First-principles data

Within r2SCAN meta-GGA, FeCoZn (P3m1) is found to have a magnetic moment of 1.34 μB per atom.
MnPtS2 (manganese platinum sulfide) (R-3m, #166) was studied in r2SCAN meta-GGA (remark: doubtful: it relaxed to a cell whose proportions differ from the given one's by over 8%), where its magnetic moment equals 0.81 μB per atom.
Ta7Fe6 intermetallic (R-3m, #166) was studied in r2SCAN meta-GGA, where its magnetic moment equals 0.72 μB per atom.
Within r2SCAN meta-GGA, V2IrNi2Si4 (vanadium iridium nickel silicide) (P3m1, #156) (-2% uniaxial deformation along [0001]) is found to have a magnetic moment of 0.21 μB per atom.